{"compound": "ordered AlSb0.75As0.25", "space_group": "No. 215", "method": "DFT (r2SCAN)", "e-ph coupling parameter for 0.1 doped holes per atom using the r²SCAN functional": 0.44, "Allen–Dynes log-average phonon frequency (0.1 holes/atom, r2SCAN) [meV]": 14.0, "superconducting critical temperature Tc at a hole doping of 0.1 per atom (anisotropic theory, r2SCAN) [K]": 0.8, "r2SCAN-calculated critical temperature for superconductivity at a hole doping level of 0.1 per atom [K]": 0.8}
{"compound": "Ag2CdSnSeS3", "space_group": "No. 8", "method": "DFT (r2SCAN)", "e-ph coupling parameter for 0.1 doped holes per atom using the r²SCAN functional": 0.33, "Allen–Dynes log-average phonon frequency (0.1 holes/atom, r2SCAN) [meV]": 8.6, "superconducting critical temperature Tc at a hole doping of 0.1 per atom (anisotropic theory, r2SCAN) [K]": 0.1, "r2SCAN-calculated critical temperature for superconductivity at a hole doping level of 0.1 per atom [K]": 0.0}
{"compound": "strontium copper hafnium selenide Sr2Cu2HfSe5", "space_group": "No. 12", "method": "DFT (r2SCAN)", "e-ph coupling parameter for 0.1 doped holes per atom using the r²SCAN functional": 0.27, "Allen–Dynes log-average phonon frequency (0.1 holes/atom, r2SCAN) [meV]": 9.2, "superconducting critical temperature Tc at a hole doping of 0.1 per atom (anisotropic theory, r2SCAN) [K]": 0.0, "r2SCAN-calculated critical temperature for superconductivity at a hole doping level of 0.1 per atom [K]": 0.0}
{"compound": "AgInSeS", "space_group": "No. 24", "method": "DFT (r2SCAN)", "e-ph coupling parameter for 0.1 doped holes per atom using the r²SCAN functional": 0.52, "Allen–Dynes log-average phonon frequency (0.1 holes/atom, r2SCAN) [meV]": 7.3, "superconducting critical temperature Tc at a hole doping of 0.1 per atom (anisotropic theory, r2SCAN) [K]": 1.1, "r2SCAN-calculated critical temperature for superconductivity at a hole doping level of 0.1 per atom [K]": 1.0}
{"compound": "magnesium mercury tin arsenide MgHgSn2As4", "space_group": "No. 82", "method": "DFT (r2SCAN)", "e-ph coupling parameter for 0.1 doped holes per atom using the r²SCAN functional": 0.44, "Allen–Dynes log-average phonon frequency (0.1 holes/atom, r2SCAN) [meV]": 8.1, "superconducting critical temperature Tc at a hole doping of 0.1 per atom (anisotropic theory, r2SCAN) [K]": 0.5, "r2SCAN-calculated critical temperature for superconductivity at a hole doping level of 0.1 per atom [K]": 0.5}
{"compound": "Ga2GeS", "space_group": "I-42d", "method": "DFT (r2SCAN)", "e-ph coupling parameter for 0.1 doped holes per atom using the r²SCAN functional": 1.39, "Allen–Dynes log-average phonon frequency (0.1 holes/atom, r2SCAN) [meV]": 12.5, "superconducting critical temperature Tc at a hole doping of 0.1 per atom (anisotropic theory, r2SCAN) [K]": 17.0, "r2SCAN-calculated critical temperature for superconductivity at a hole doping level of 0.1 per atom [K]": 16.5}
{"compound": "ordered Hg0.25Cd0.75Se", "space_group": "No. 215", "method": "DFT (r2SCAN)", "e-ph coupling parameter for 0.1 doped holes per atom using the r²SCAN functional": 0.21, "Allen–Dynes log-average phonon frequency (0.1 holes/atom, r2SCAN) [meV]": 6.4, "superconducting critical temperature Tc at a hole doping of 0.1 per atom (anisotropic theory, r2SCAN) [K]": 0.0, "r2SCAN-calculated critical temperature for superconductivity at a hole doping level of 0.1 per atom [K]": 0.0}
{"compound": "yttrium silver telluride YAgTe2", "space_group": "No. 113", "method": "DFT (r2SCAN)", "e-ph coupling parameter for 0.1 doped holes per atom using the r²SCAN functional": 0.51, "Allen–Dynes log-average phonon frequency (0.1 holes/atom, r2SCAN) [meV]": 6.6, "superconducting critical temperature Tc at a hole doping of 0.1 per atom (anisotropic theory, r2SCAN) [K]": 0.9, "r2SCAN-calculated critical temperature for superconductivity at a hole doping level of 0.1 per atom [K]": 0.9}
{"compound": "lisiguangite (BiCuPtS3)", "method": "DFT (r2SCAN)", "e-ph coupling parameter for 0.1 doped holes per atom using the r²SCAN functional": 0.45, "Allen–Dynes log-average phonon frequency (0.1 holes/atom, r2SCAN) [meV]": 12.0, "superconducting critical temperature Tc at a hole doping of 0.1 per atom (anisotropic theory, r2SCAN) [K]": 0.9, "r2SCAN-calculated critical temperature for superconductivity at a hole doping level of 0.1 per atom [K]": 0.9}
{"compound": "calcium lutetium telluride CaLu2Te4", "space_group": "No. 10", "method": "DFT (r2SCAN)", "e-ph coupling parameter for 0.1 doped holes per atom using the r²SCAN functional": 0.23, "Allen–Dynes log-average phonon frequency (0.1 holes/atom, r2SCAN) [meV]": 7.2, "superconducting critical temperature Tc at a hole doping of 0.1 per atom (anisotropic theory, r2SCAN) [K]": 0.0, "r2SCAN-calculated critical temperature for superconductivity at a hole doping level of 0.1 per atom [K]": 0.0}
{"compound": "SrAg2SiS4", "space_group": "I222", "method": "DFT (r2SCAN)", "e-ph coupling parameter for 0.1 doped holes per atom using the r²SCAN functional": 0.39, "Allen–Dynes log-average phonon frequency (0.1 holes/atom, r2SCAN) [meV]": 9.6, "superconducting critical temperature Tc at a hole doping of 0.1 per atom (anisotropic theory, r2SCAN) [K]": 0.4, "r2SCAN-calculated critical temperature for superconductivity at a hole doping level of 0.1 per atom [K]": 0.3}
{"compound": "Al2SiTe", "space_group": "I-42d", "method": "DFT (r2SCAN)", "e-ph coupling parameter for 0.1 doped holes per atom using the r²SCAN functional": 0.56, "Allen–Dynes log-average phonon frequency (0.1 holes/atom, r2SCAN) [meV]": 13.6, "superconducting critical temperature Tc at a hole doping of 0.1 per atom (anisotropic theory, r2SCAN) [K]": 2.2, "r2SCAN-calculated critical temperature for superconductivity at a hole doping level of 0.1 per atom [K]": 2.2}